DFT results

| crystal | theory | remark | result |
|---|---|---|---|
| glassy SiTiOx (Si:Ti = 75:25) | r²SCAN with HSE06's shift | a learned potential made the glass | calculated optical band gap Eg from the Tauc plot 4.95 eV; refractive index n at λ = 633 nm 1.623 |
| glassy Si₃N₂ (ρ = 2.467 g/cm³) | r²SCAN with HSE06's shift | a learned potential made the glass; this method failed a lab check: refractive index | refractive index n at λ = 633 nm 2.995 |